First-principles data

Calculations on the (110) spinel ZnMn2O4 surface (top layer a half-occupied layer of Zn, then 2 O) with r2SCAN+U yield a moment within spheres of topmost atoms (Mn) of 3.31 μB. With r²SCAN, we obtain for the (101) TaW7 surface (P4/mmm) (top layer a half-occupied layer of W, then 2 W and 2 W) a work function of 4.14 eV.